According to DD-r2SCANH with spin-orbit coupling, La2SeS2 (Pnma) has a calculated VBM–CBM gap of 1.94 eV.

According to HSE06, LiLuO2 (Pbca) has a calculated VBM–CBM gap of 6.26 eV.